Computed values

| Formula | System | Method | Remark | Result |
|---|---|---|---|---|
| tetragonal (P42/nmc) ZrO2 co-doped with 6.25 at.% La and 6.25 at.% Nb (cation basis) | 0% biaxial strain relative to the polar phase's (001) plane, lowest-energy orientation for this phase, one Zr28La2Nb2O64 SQS cell | DFT (LDA) | the same calculation in r2SCAN+rVV10 missed its lab check | energy relative to the polar orthorhombic Pca2_1 film -0.3 meV per formula unit |
| F-covered AlN(0001) (3 F per 4 topmost Al) | surface Al atom (bonded to 3 N, and to N of the adsorbate; 1.7 Å below the adsorbate-free surface's top heavy atom) beside intact adsorbed pyridine, coverage = 1.00/nm2 | r2SCAN on r2SCAN+rVV10 geometries | the slab has an unscreened polarization field; a bond of the surface opens | Q_Bader of Al (ground state) 2.41 e; Al Bader charge (core-hole state, incl. hole charge) 2.69 e |